Formula  System  Theory  Remark  Result
pristine Mo(110)  Ti atom (in C6H18N3Ti; bonded to 3 N, and to 2 Mo of the surface) of the adsorbed product of the step Ti(NMe2)4 → Ti(NMe2)3* + NMe2*, coverage 0.89 per nm²  r2SCAN+rVV10  the product may have lower forms  smallest bonded Ti–N distance 1.91 angstrom; length of the longest titanium–nitrogen bond 2.08 angstrom; shortest Ti(adsorbate)–Mo(surface) bond length 2.72 angstrom; longest Ti–Mo bond length to the surface 3.49 angstrom; z coordinate relative to the highest non-hydrogen atom of the slab without adsorbate 2.3 angstrom
clean TiN(100) surface  surface Ti atom (bonded to 5 N, and to O of the adsorbate; 0.3 Å above the adsorbate-free surface's top heavy atom; one of 3 alike) beside the adsorbed product of the step RuO4 → RuO3* + O*, coverage 0.86 per nm²  r2SCAN+rVV10  may be in another magnetic state; the product may have lower forms  smallest bonded Ti–N distance 2.12 angstrom; length of the longest titanium–nitrogen bond 2.48 angstrom; length of the Ti-O bond to the adsorbed species 1.77 angstrom
pristine Ru(0001)  Ti atom (in C4H12N2Ti; bonded to 2 N, and to 4 Ru of the surface) of the adsorbed product of the step Ti(NMe2)3* → Ti(NMe2)2* + NMe2* (earlier: Ti(NMe2)4 dissociates at its bond to NMe2), coverage 0.99 per nm²  r2SCAN+rVV10  the product may have lower forms  smallest bonded Ti–N distance 1.94 angstrom; length of the longest titanium–nitrogen bond 2.04 angstrom; shortest Ti(adsorbate)–Ru(surface) bond length 2.40 angstrom; longest Ti–Ru bond length to the surface 3.33 angstrom; z coordinate relative to the highest non-hydrogen atom of the slab without adsorbate 2.0 angstrom
pristine Ir(111)  Ti atom (bonded to 4 N, and to Ir of the surface) of intact adsorbed Ti(NMe2)4, coverage 0.98 per nm²  r2SCAN+rVV10  -  smallest bonded Ti–N distance 1.99 angstrom; length of the longest titanium–nitrogen bond 2.05 angstrom; Ti(adsorbate)-Ir(surface) bond distance 2.74 angstrom; z coordinate relative to the highest non-hydrogen atom of the slab without adsorbate 2.5 angstrom